First-principles data

With LAK on r2SCAN geometries, we obtain for a Zn atom (bonded to 4 O; 3.87 Å from the defect) at an O vacancy holding two H (charge 0; as two H on metals; the missing O was bonded to 3 In and 1 Zn; nearest metals In at 1.8 Å, Zn at 2.0 Å, In at 2.2 Å, In at 2.6 Å and Ga at 3.5 Å) in amorphous-phase InGaZnO4 (remark: such values missed their lab check; a learned potential made the glass; includes a lasting rearrangement of the glass) a ⁶⁷Zn quadrupolar coupling constant C_Q of 27.1 MHz.